DFT results

InB3P4 in P-4m2 | DFT-PBEsol | lowest optical-branch frequency at the BZ center (negative for an imaginary mode): 67.72 cm⁻¹
WTiGe in R3m | MACE-MPA-0 (machine-learned potential) (remark: doubtful: it relaxed to a cell whose proportions differ from the given one's by over 8%) | lowest optical-branch frequency at the BZ center (negative for an imaginary mode): 20.22 cm⁻¹
NaSbF6 in Fm-3m, at 6 GPa | DFT-PBEsol | lowest optical-branch frequency at the BZ center (negative for an imaginary mode): -93.47 cm⁻¹
gamma-AlTi | PET-MAD-S 1.6 (machine-learned potential) | lowest optical-branch frequency at the BZ center (negative for an imaginary mode): 293.9 cm⁻¹